Computed values

We ran r2SCAN+rVV10 on the niobium telluride Nb3Te4 [P6_3/m] and found that its surface energy of the lowest termination of the easiest face is 0.31 J/m² and its work function of the lowest termination of the easiest face is 4.74 eV.
We ran r2SCAN meta-GGA on SrRh2Ga2 intermetallic [Fddd] and found that its formation energy is -0.77 eV/atom.
We ran r2SCAN meta-GGA on Ru5In2Ga9 [I4/mmm] (remark: the magnetic order is undecided) and found that its magnetic moment is 0.03 μB/atom.
When AlSiTe3 [P-31m] is calculated with r2SCAN+rVV10, the density is 4.97 g/cm³, the energy above competing phases is -14 meV/atom and the cohesive energy is 3.52 eV/atom.
When a (331)-oriented surface of Ta2NbRe intermetallic [Fm-3m] is calculated with r2SCAN meta-GGA, the work function is 4.17 eV.
We ran HSE06 hybrid DFT on PtSnO4 [I41md] and found that its volume is 11.3 Å³/atom.
When α-ZnP2O6 [C2/c] is calculated with r2SCAN+rVV10, the bulk modulus is 93 GPa.
We ran r2SCAN+U on MgCoP2O7 [C2] and found that its formation energy is -2.50 eV/atom.
We ran the study of a magnetic slab (r2SCAN) on the lanthanum copper nickel oxide LaCu3Ni4O12 [Im-3] (face: (1 1 0)) and found that its rise of the most magnetic element's moment at the face is -0.05 μB.
When the strontium titanium nitride Sr4TiN4 [P-1] is calculated with G0W0 with spin-orbit coupling, the calculated band gap is 1.98 eV.
When a (010)-oriented surface of yttrium nickel silicide YNiSi3 [Cmmm] is calculated with r2SCAN meta-GGA (remark: on (010), nearest to Si), the barrier to splitting gaseous H2 in r2SCAN is 0.07 eV and the transition-state energy for splitting H2 in r2SCAN is 0.07 eV.
When CdSiN2 [Pna2_1] is calculated with HSE06 hybrid DFT, the calculated least direct gap is 3.35 eV and the calculated band gap with spin-orbit coupling is 2.80 eV.
We ran r2SCAN0 on Ba16O15S [Im-3m] and found that its volume is 21.8 Å³/atom.
When the cerium nickel silicide CeNi2Si3 [I4/mmm] is calculated with r2SCAN meta-GGA, the volume is 15.4 Å³/atom.
When Bi8NiAl7(BO3)16 [C2] is calculated with r2SCAN meta-GGA, the shear modulus is 20 GPa and the Young's modulus is 48 GPa.
We ran r2SCAN meta-GGA on a (110)-oriented surface of hafnium germanide Hf3Ge [P4_2/n] and found that its work function is 3.51 eV.